Cu2SbTe3 (space group Cc), (010) surface, 22.0 Å film by PBEsol → surface energy γ 0.18 J/m^2
Ba2Ag3In6(10-10) surface (space group #189), thickness t = 14.9 Å by PET-OMAD-S (machine-learned potential) → surface energy γ 0.63 J/m^2
CsBr (space group P63/mmc), (11-20) surface, 12.4 Å film by rMS-RPBEl (remark: doubtful: it includes the strain energy of another functional's geometry) → surface energy γ 0.13 J/m^2
Sr6S5Se(010) surface (space group #12), thickness t = 12.7 Å by PET-OMat-S (machine-learned potential) → surface energy γ 0.82 J/m^2
Mg2PdSn2 (space group I41/amd), (001) surface, 19.6 Å film by PET-OMAD-S (machine-learned potential) → surface energy γ 0.69 J/m^2
Y8FeGa2(110) surface (space group #12), thickness t = 9.5 Å by HSE03 (remark: doubtful: it includes the strain energy of another functional's geometry) → surface energy γ 1.02 J/m^2
Ta2WMn(001) surface (space group #51), thickness t = 8.8 Å by r2SCAN → surface energy γ 3.16 J/m^2
Ag3Zn4Al4(100) surface (space group #2), thickness t = 14.1 Å by HSE06 (remark: doubtful: it includes the strain energy of another functional's geometry) → surface energy γ 1.01 J/m^2